First-principles data

crystal; space group; case; method; remark; result; experiment
Ge3O4; Pbam; -; HSE06 hybrid DFT; -; calculated smallest direct gap 2.445 eV; -
PtAg7; Fm-3m; -; r2SCAN+SOC; -; density of states within about 0.4 eV of the Fermi level 0.234 states/eV per atom; -
Ga2GeTe; I-42d; (110) slab, 8.4 Å thin film; HSE06 hybrid DFT; -; "mean distance to the nearest neighbour 2.514 Å; distance between the film's outermost nuclei 7.273 Å; shortest distance between two atoms 2.434 Å"; -
LaRh2Zn3; P6/mmm; -; HSE06 hybrid DFT; -; density of states within about 0.4 eV of the Fermi level 0.384 states/eV per atom; -
In4GaPAs4; Cm; neutral O interstitial, 30-atom cell; r2SCAN meta-GGA; -; "calculated widest gap near the Fermi level 0.442 eV; calculated gap between filled and empty levels 0.442 eV"; -
V2IrTe6; C2/m; (110) slab, 7.7 Å thin film; HSEsol; -; calculated band gap 0.00 eV; -
Mn2Fe3Pd; C2/m; -; DFT (PBEsol); doubtful; "longitudinal speed of sound in a polycrystal 6.016 km/s; transverse speed of sound in a polycrystal 3.595 km/s; elastic Debye temperature 526.9 K"; -
TaNb2W3; P4/mmm; (110) slab, 6.8 Å thin film; HSE06 hybrid DFT; -; density of states within about 0.2 eV of the Fermi level 0.719 states/eV per atom; -
ZrNbSe4; P2/m; two-dimensional crystal, 2 monolayers; r2SCAN+D3(BJ); -; cleavage energy 0.46 J/m2; -
BaLaNiBiO6; Cm; neutral O vacancy (site 3 of 4), 30-atom cell; HISS; doubtful: the cells may be in different spin or electronic states, so their differences needn't come from the stated change; net spin moment of the cell 6 μB; -
VMo11; Immm; (001) slab, 6.6 Å thin film; HSEsol; doubtful: it includes the strain energy of another functional's geometry; surface energy 3.55 J/m2; -
CuO (copper monoxide); P42/mmc; O-site Br, 1 in every 16 substituted; HSE06 hybrid DFT; -; density of states within about 0.4 eV of the Fermi level 0.309 states/eV per atom; -
CaRuGa2; Pnma; (001) surface, 8.8 Å film; HSE06 hybrid DFT; -; density of states within about 0.2 eV of the Fermi level 0.439 states/eV per atom; -
NpCo2Si2; I4/mmm; -; DFT (PBEsol); not the ground state; "density of states within about 0.4 eV of the Fermi level 1.672 states/eV per atom; spin polarisation near the Fermi level 61.42 %; largest spin moment on one atom 3.143 μB"; -
Ta2NbRu4Co5; Pm; neutral Co vacancy (next to 4 Co, 2 Nb, 4 Ru and 2 Ta), 24-atom cell; rVV10; -; density of states within about 0.4 eV of the Fermi level 1.139 states/eV per atom; -
AuAg; Pmma; -; r2SCAN+SOC; -; volume 17.3 Å³/atom; -
θ-TaN; P-6m2; (11-20) surface, 4.4 Å film; optB88-vdW; -; work function 4.48 eV; TaN (phase not stated): work function 4.3 eV (film, approximate, gate metal)
Mg6SSe5; C2/m; -; DFT (PBEsol); -; lowest optical phonon at the zone centre (negative if imaginary) 104.2 cm⁻¹; -
Ti2Co3Si; P63/mmc; Mn substituting for Ti, 1 in 12; r2SCAN meta-GGA; -; "density of states within about 0.4 eV of the Fermi level 0.947 states/eV per atom; spin polarisation near the Fermi level -23.90 %; net spin moment of the cell 7.322 μB; largest spin moment on one atom 3.686 μB"; -
MgTiZn2; Fm-3m; (110) slab, 11.1 Å thin film; mBEEF; -; work function 4.48 eV; -
MoP (molybdenum monophosphide); I41md; (110) slab, 4.5 Å thin film; BEEF-vdW; doubtful: it includes the strain energy of another functional's geometry; surface energy 2.00 J/m2; -
hexagonal-diamond germanium; -; Se substitutional, 1 in every 48 substituted; DFT-LDA; -; calculated gap between filled and empty levels 0.000 eV; -
Ga2AlAs2Sb; Pm; neutral As vacancy (site 4 of 4), cell size N_atoms = 24; r2SCAN meta-GGA; -; "mean outward shift of the defect site's first shell of neighbours -0.134 Å; largest shift of a host atom 0.836 Å"; -
Zr2AgAl; I4/mmm; (100) slab, 6.4 Å thin film; mBEEF; -; work function 3.84 eV; -
Sr4O3F2; C2/m; (010) slab, 3.6 Å thin film; DFT (PBEsol); -; calculated smallest direct gap 2.175 eV; -
ScHfGe4; Amm2; (010) slab, 5.7 Å thin film; HSE06 hybrid DFT; doubtful: it includes the strain energy of another functional's geometry; surface energy 1.76 J/m2; -
HgP2; P-3m1; neutral P-on-Hg antisite, 27-atom cell, P-rich; PET-MAD-S 1.6 (machine-learned potential); doubtful: it includes the strain energy of another functional's geometry; defect formation energy 1.35 eV; -
HRhS2; Pmn21; sheet, 1 layer; DFT-LDA; -; calculated band gap 0.63 eV; -
InGa2AlSb4; P-4m2; neutral In on the Al site, 32-atom supercell, referenced to the pure elements; r2SCAN meta-GGA; -; defect formation energy 0.11 eV; -
PdP2S6; C2; -; r2SCAN meta-GGA; -; mean electron mass 0.70 m_e; -
VNb2TaO8; Imm2; (010) slab, 10.2 Å thin film; r2SCAN meta-GGA; not the ground state; surface energy 0.70 J/m2; -
ordered W2.5Mo2.5Ge3; P1; neutral Ge vacancy (next to 5 Mo and 5 W), 32-atom supercell, referenced to the pure elements; r2SCAN meta-GGA; -; defect formation energy 1.82 eV; -